DFT results

We ran HSE06 on r2SCAN geometries on InAs (F-43m) with Se on 3.12% of the As sites (5.6×10²⁰ cm⁻³) (periodic array of neutral dopants, at the undoped r2SCAN+rVV10 lattice, no spin-orbit coupling) (remark: not checked against measurements) and found that its Fermi energy referenced to the CBM (RBA, dopant-free host, same electron density) is 1.359 eV and its density of states at the Fermi energy for a rigid-band model of the pristine host with equal electron density is 3e+21 per eV per cm³.

When Si3Ge:As (P-4m2, [As] = 2.5×10²⁰ cm⁻³, 2.08% of Ge sites) (atomically ordered alloy, neutral dopants on a regular lattice, r2SCAN cell of the dopant-free crystal, SOC off) is calculated with TASK on r2SCAN geometries (remark: not checked against measurements; the sampled k-points may miss some valleys), the Fermi level relative to the conduction band minimum is 0.296 eV.